First-principles data

[r2SCAN] Li3YBi2 (P-3m1): density of states at the Fermi level with spin-orbit coupling = 0.07 per eV per atom
[r2SCAN+rVV10] Rb2PaCl4F2 (C2/m): electron effective mass along the b axis = 3.3 m0
[r2SCAN+rVV10] Ba2SrSn2As4 (C2/m): color coordinate L* = 68, CIELAB red-green coordinate a* = 2, CIE b* = -1, C* value in CIELAB color space = 2
[r2SCAN] RhPtAl2 (P4/mmm): N_5d(E_F) of Pt in states/(eV·Pt atom) = 0.22, N_4d(E_F) of Rh in states/(eV·Rh atom) = 0.66, N_3p(E_F) of Al in states/(eV·Al atom) = 0.23
[r2SCAN+rVV10] BaLaSe2F (P4/nmm): band-gap shift per unit pressure = -59.0 meV/GPa, calculated band-gap deformation potential dE_g/d ln V = 2.93 eV, calculated logarithmic volume derivative of the minimum direct bandgap = 2.93 eV, bulk modulus = 49.7 GPa
[r2SCAN+rVV10] Cs2NaNbI6 (Fm-3m): m*_DOS (electrons) = 3.8 m0, CB effective density of states at 300 K = 1.9e+20 cm^-3, energy distance to the next-lowest conduction band with the same spin orientation = 0.74 eV, hole mass = 4.6 m0, DOS effective mass m*_DOS (holes) = 3.9 m0, valence-band effective DOS at 300 K = 1.9e+20 cm^-3
[r2SCAN+rVV10] PtTi2Te6 (P-31m): ε_2 at 0.5 eV excluding the intraband (Drude) term = 29, ε_2 at 0.75 eV excluding the intraband (Drude) term = 20, ε_2 at 1 eV excluding the intraband (Drude) term = 15, ε_2 at 1.25 eV excluding the intraband (Drude) term = 16, ε_2 at 1.5 eV excluding the intraband (Drude) term = 12, ε_2 at 2 eV excluding the intraband (Drude) term = 11
[r2SCAN+rVV10] GaSe (P-6m2): occupation n_4s per Ga atom = 1.1, band center ε_4s − E_VBM of occupied Ga states = -6.90 eV, occupation n_4p per Ga atom = 1.8, occupation n_4p per Se atom = 4.4, band center ε_4p − E_VBM of occupied Se states = -3.31 eV